First-principles data

Formula, System, Functional, Remark, Quadrupole coupling C_Q of ¹⁷O [MHz]
amorphous InGaZnO4 (cooled at 3 K/ps), "O atom (bonded to 1 Ga and 3 Zn; 3.30 Å from the defect) at an O vacancy (charge 0; the missing O was bonded to 2 Ga and 1 Zn; nearest metals Ga at 1.4 Å, Zn at 1.4 Å, Ga at 2.1 Å, Zn at 3.5 Å and Zn at 3.6 Å)", HSE06 on r2SCAN geometries, such values missed their lab check; a learned potential made the glass, -2.71